DFT results

When Al3Ag4 [#12] is calculated with optB86b-vdW (remark: doubtful: it includes the strain energy of another functional's geometry), the ΔH_f is -0.06 eV/atom.
We ran BEEF-vdW on Ga5IrZr3 [#189] (remark: doubtful: it includes the strain energy of another functional's geometry) and found that its ΔH_f is -0.62 eV/atom.
We ran r2SCAN+rVV10 on Cr3CoTe8 [C2/m] and found that its ΔH_f is -0.29 eV/atom.
When Au2CuAgS8 [P2] is calculated with DFT-HSE06, the ΔH_f is -0.02 eV/atom.
We ran DFT-HSE06 on In4AlN3P2 [R3m] (remark: doubtful: it includes the strain energy of another functional's geometry) and found that its ΔH_f is -0.06 eV/atom.
When TaNi3 [R-3m] is calculated with DFT-r2SCAN, the ΔH_f is -0.30 eV/atom.
We ran DFT (LDA) on Ag2LiCsBr4 [#23] (remark: doubtful: it includes the strain energy of another functional's geometry) and found that its ΔH_f is -1.13 eV/atom.
When SnNi2Ce2 [#71] is calculated with DFT (LDA) (remark: doubtful: it includes the strain energy of another functional's geometry), the ΔH_f is -0.46 eV/atom.
When WMo2S3Te3 [Cm] is calculated with PET-OMat-S+D3(BJ) (machine-learned potential), the ΔH_f is -0.56 eV/atom.
We ran MS0 on W2Ta2Se7Te [#6] (remark: doubtful: it includes the strain energy of another functional's geometry) and found that its ΔH_f is -0.56 eV/atom.
We ran DFT-r2SCAN on AlPtCaBa [#160] and found that its ΔH_f is -0.69 eV/atom.
We ran PET-OMat-S (machine-learned potential) on Bi5TiLa3 [#193] and found that its ΔH_f is -0.77 eV/atom.
We ran TPSS on PtGeTe [#29] (remark: doubtful: it includes the strain energy of another functional's geometry) and found that its ΔH_f is -0.43 eV/atom.
We ran DFT-PBEsol on Al2GaIn2As5 [#44] and found that its ΔH_f is -0.30 eV/atom.
When CuAu2Pd5 [#139] is calculated with DFT-r2SCAN, the ΔH_f is -0.08 eV/atom.
When TeAsCl [#156] is calculated with LDA+SOC (remark: doubtful: it includes the strain energy of another functional's geometry), the ΔH_f is -0.41 eV/atom.
When Hf2ZrS2Se4 [C2/m] is calculated with vdW-DF3-opt2 (remark: doubtful: it includes the strain energy of another functional's geometry), the ΔH_f is -1.50 eV/atom.
When AgAuScY [#216] is calculated with DFT-r2SCAN, the ΔH_f is -0.60 eV/atom.
When Sn2Ge4Te5S [#6] is calculated with DFT-PBEsol, the ΔH_f is -0.13 eV/atom.
We ran DFT-r2SCAN on Pb6Se5 [#12] and found that its ΔH_f is -0.51 eV/atom.
We ran DFT-HSE06 on a free-standing 2D crystal of Pb2BaC2O6F2 [#166] (1L nanosheet) (remark: doubtful: it includes the strain energy of another functional's geometry) and found that its ΔH_f is -2.01 eV/atom.
When ZnAgScY [#216] is calculated with DFT-r2SCAN, the ΔH_f is -0.34 eV/atom.
When a sheet of HfTiS2Se2 [C2/m] (1 layer) is calculated with r2SCAN+D3(BJ), the ΔH_f is -1.49 eV/atom.
When GaIn2Pt5 [#55] is calculated with PET-OMat-S (machine-learned potential), the ΔH_f is -0.47 eV/atom.
When Ga2V3TaC2 [#156] is calculated with DFT-r2SCAN, the ΔH_f is -0.59 eV/atom.
When a free-standing 2D crystal of SnAsSe3 [#160] (1L nanosheet) is calculated with HSE06+D3(BJ) (remark: doubtful: it includes the strain energy of another functional's geometry), the ΔH_f is -0.13 eV/atom.
When Zn2Cd3MgTe5S [#8] is calculated with DFT-r2SCAN, the ΔH_f is -0.64 eV/atom.
When InAl4GaTe3Se3 [Cm] is calculated with rev-vdW-DF2, the ΔH_f is -0.49 eV/atom.
When GaAl3Cu4Se2Te6 [#1] is calculated with DFT-r2SCAN, the ΔH_f is -0.44 eV/atom.
We ran SevenNet-0 (machine-learned potential) on ZrIrGe [Pnma] and found that its ΔH_f is -0.89 eV/atom.
We ran DFT (LDA) on SnTaTi2 [#123] (remark: doubtful: it includes the strain energy of another functional's geometry) and found that its ΔH_f is -0.29 eV/atom.
We ran WC on Lu2Cu2O5 [C2/m] (remark: doubtful: it includes the strain energy of another functional's geometry) and found that its ΔH_f is -2.32 eV/atom.